Calculated properties

compound; symmetry; system; method; remark; result
palmierite-type Ba₃V₂O₈; -; Zr_Ba (6-fold site), 16.7% Zr; r2SCAN meta-GGA; -; total spin magnetic moment of the cell 2 μ_B
Sr₂Rh₃PdGe₄; P4̄m2; Rh_Ge⁰ (site 3 of 3), 30-atom cell; r²SCAN+SOC; -; density of electronic states g(E) within roughly 0.4 eV on either side of the Fermi level 0.571 states/eV per atom
BaPt₃Cu₂; P6/mmm; Rb_Ba, 1 in 6; r2SCAN meta-GGA; -; "a-axis length 5.519 angstrom; c 4.091 angstrom; ⟨d_NN⟩ (dopant site, 18-fold coordination) 3.351 angstrom; ΔV/V (per-atom volumes) -0.242 %"
WRuNiSi₃; R3m; -; BEEF-vdW; doubtful: it includes the strain energy of another functional's geometry; enthalpy of formation -0.09 eV per atom
TlBr; Cmcm; sheet, 4 layers; r²SCAN+rVV10; -; CBM depth below vacuum 2.77 eV
RbKAuSb; Ama2; K_Au⁰, 32-atom cell, from the pure elements; r2SCAN meta-GGA; -; formation energy 1.00 eV
Ta₂NbCo₉; R3̄m; (0001) surface plane, 18.5 Å film; HSE06 hybrid DFT; -; calculated VBM–CBM gap 0.00 eV
HgTlF₆; P1̄; 2D sheet, 2 layers; rev-vdW-DF2; -; cleavage energy 0.44 J m⁻²
ZrAuCu; I4mm; (100) surface plane, 3.4 Å film; r2SCAN meta-GGA; -; "mean NN distance 2.604 angstrom; film thickness (nucleus to nucleus) 1.873 angstrom; shortest interatomic distance 2.596 angstrom"
PtTeCl₂; P1̄; 2D sheet, 1 layer; HSE06 hybrid DFT; -; ionization potential (IP) 7.58 eV
YRh₂Zn₄; P4₂/mnm; (100) surface plane, 3.7 Å film; HSE06 hybrid DFT; -; vacuum work function 3.95 eV
Y₃CuO; Cmcm; (100) surface plane, 7.1 Å film; DFT-LDA; -; density of electronic states g(E) within roughly 0.4 eV on either side of the Fermi level 0.917 states/eV per atom